Formula  Space group  System  Functional  Result
GeHSe  Immm  -  r2SCAN+rVV10  me*[010] 0.12 m_e; me* along a 0.16 m_e; me*[001] 4.6 m_e
SnAg2Pd6  C2/m  119Sn Mössbauer spectroscopy  r2SCAN  Sn isomer shift relative to CaSnO3 or SnO2 1.53 mm/s; Mössbauer quadrupole splitting of tin 0.08 mm/s; electric field gradient (EFG) Vzz at tin nuclei -0.90 ×10²¹ V/m²; Sn-site field-gradient asymmetry parameter 0.40